DFT results

DFT-r2SCAN predicts that Gd2MgGe2 (gadolinium magnesium germanide) (space group #127) has an unscreened Drude plasma energy of 2.07 eV, a lowest plasmon energy of 14.60 eV, an opaque-surface solar absorptance α_sol of 54 %, a light transmittance τv of a 10 nm layer of 24 % and a ⟨ε2^inter⟩ (800–2500 nm) of 17. DFT-r2SCAN predicts that the Gd-Cu-Ag compound GdCu4Ag (space group #216) has an unscreened Drude plasma energy of 3.34 eV, a lowest plasmon energy of 10.27 eV, a quasi-static Q_LSPR (−ε1/ε2) at 633 nm of 0.29, an opaque-surface solar absorptance α_sol of 38 %, a light transmittance τv of a 10 nm layer of 27 % and a ⟨ε2^inter⟩ (800–2500 nm) of 34. r²SCAN+rVV10 predicts that rock-salt NpTe has an unscreened Drude plasma energy of 2.88 eV, a lowest plasmon energy of 11.52 eV, a quasi-static Q_LSPR (−ε1/ε2) at 633 nm of 0.05, an opaque-surface solar absorptance α_sol of 54 %, a light transmittance τv of a 10 nm layer of 51 % and a ⟨ε2^inter⟩ (800–2500 nm) of 20. DFT-r2SCAN predicts that Zr3InS (zirconium indium sulfide) (space group #12) has an unscreened Drude plasma energy of 3.11 eV, a lowest unscreened intraband plasma energy over electric-field directions of 1.76 eV, a lowest plasmon energy of 16.70 eV, an opaque-surface solar absorptance α_sol of 47 %, a light transmittance τv of a 10 nm layer of 26 % and a hyperbolic bandwidth of 0.00 eV. DFT-r2SCAN gives Pd8SbTe2 (space group #12) an unscreened Drude plasma energy of 4.11 eV, a lowest unscreened intraband plasma energy over electric-field directions of 3.08 eV, a lowest plasmon energy of 13.09 eV, a quasi-static Q_LSPR (−ε1/ε2) at 633 nm of 0.25, an opaque-surface solar absorptance α_sol of 43 % and a light transmittance τv of a 10 nm layer of 31 %. DFT-r2SCAN predicts that SrAu3Sc4O12 (strontium gold scandium oxide) (space group #204) has an unscreened Drude plasma energy of 0.97 eV, a lowest plasmon energy of 11.58 eV, an opaque-surface solar absorptance α_sol of 83 %, a light transmittance τv of a 10 nm layer of 89 % and a ⟨ε2^inter⟩ (800–2500 nm) of 1.4. DFT-r2SCAN gives the Ca-Cu-In compound Ca2Cu3In (space group #69) an unscreened Drude plasma energy of 5.39 eV, a lowest unscreened intraband plasma energy over electric-field directions of 4.77 eV, a lowest plasmon energy of 11.09 eV, a quasi-static Q_LSPR (−ε1/ε2) at 633 nm of 1.5, an opaque-surface solar absorptance α_sol of 28 % and a light transmittance τv of a 10 nm layer of 45 %. DFT-r2SCAN gives the Mg-Ag-Au compound Mg2AgAu (space group #225) an unscreened Drude plasma energy of 8.35 eV, a lowest plasmon energy of 7.85 eV, a quasi-static Q_LSPR (−ε1/ε2) at 633 nm of 0.65, an opaque-surface solar absorptance α_sol of 18 %, a light transmittance τv of a 10 nm layer of 19 % and a ⟨ε2^inter⟩ (800–2500 nm) of 18.